r2SCAN run on AsBi₃Nb₃Ta in Pmm2 (remark: without LO-TO splitting) finished: ω_max(Γ) = 237 1/cm
rSCAN run on ScSe in P-6m2 finished: calculated bandgap energy = 0.00 eV
r2SCAN run on Ga5Al3Sb4As4 in Amm2, +3% uniaxial strain along [100] (remark: without LO-TO splitting) finished: ω_max(Γ) = 339 1/cm
MACE-MPA-0+D3(BJ) (machine-learned potential) run on MgSSe₅Zn₅ in Pm finished: softest optical mode frequency at q = 0 (negative if unstable) = 45.39 1/cm
PBEsol run on GeHf₂Sb₃ in P-4m2 (remark: without LO-TO splitting) finished: ω_max(Γ) = 203 1/cm
HSE06 run on C₃Si₂Ta in I-4m2 finished: calculated bandgap energy = 0.00 eV
r2SCAN run on AsBr₅CsRb in Imm2 (remark: doubtful) finished: electron effective mass = 0.72 m_e
PBEsol run on B6As3PSb2 in P1 finished: empirical-model Hv = 17.44 GPa, isotropic aggregate VP = 7.270 km/s, speed of sound (shear waves, polycrystal) = 4.630 km/s, elastic Debye temperature θD = 621.6 K
r2SCAN run on Ca₄IrLa₄Ru in I4/mmm, +0.5% biaxial strain parallel to (001) finished: cell volume per atom = 36.8 Å³/atom
PET-OMAD-S (machine-learned potential) run on AlIn₃P₄ in Cm finished: isotropic aggregate VP = 5.093 km/s, speed of sound (shear waves, polycrystal) = 2.722 km/s, elastic Debye temperature θD = 313.4 K
LAK run on Cl₆PdS₂ in P-1 finished: calculated Eg^dir = 2.018 eV
PET-MAD-S 1.6 (machine-learned potential) run on AlAsGa₂InSb₃ in Amm2 finished: cell volume per atom = 28.9 Å³/atom